First-principles data

## Hf3TaRu4 (Im-3m)
DFT (r2SCAN) results
V/N: 16.5 A^3/atom

## Hf2In (P63/mmc), (21-30) surface
DFT (r2SCAN) results
E_vac − EF: 3.61 eV